First-principles data

r2SCAN meta-GGA predicts that NiPdGe2 (#31) has a bulk modulus B_0 of 141 GPa.
r2SCAN meta-GGA gives FeAsSe (P21/c) a largest atomic magnetic moment of 1.14 Bohr magnetons, a saturation magnetisation μ_0M_s of 0.00 T, a modulus of the electron spin polarization P(E_F) of 0.0 % and a lowest energy among non-FM spin configurations, referenced to FM of -24 meV per magnetic atom.
r2SCAN meta-GGA predicts that Li5Pd2 (Ibam) has a volume per atom of 15.2 A^3/atom.
r²SCAN+U predicts that FeO(OH) (#8) has a crystallographic density D_x of 3.32 g/cc and an energy relative to the most stable decomposition products of 80 meV/atom. As measured, FeO(OH) (goethite, Pnma) has a density of 4.26 g/cm³ (X-ray density).